Simulation summary

methyl-terminated OSG (SiCOH) with Me/Si ≈ 0.67 (Si$_{27}$C$_{18}$O$_{45}$H$_{54}$ cell), reaction Si-CH3 + HCl → Si-Cl + CH4 of one molecule with one Si-CH3 bond, at one 1.84 Å bond picked for a low transition state, with the attacked Si bonded to 3 O and 1 C, and the leaving C to 3 H and 1 Si at angles of 109°, 112° and 112° to the bond | r2SCAN+rVV10 (remark: this method missed its lab check on reaction energies; the glass is a bond-switching model) | free energy of reaction (each gas at 1 bar, with the by-product removed to the gas, 25 °C): -1.02 eV | free energy of reaction (each gas at 1 bar, with the by-product removed to the gas, 400 °C): -0.97 eV | free energy of reaction (each gas at 1 bar, with the by-product removed to the gas, 900 °C): -0.89 eV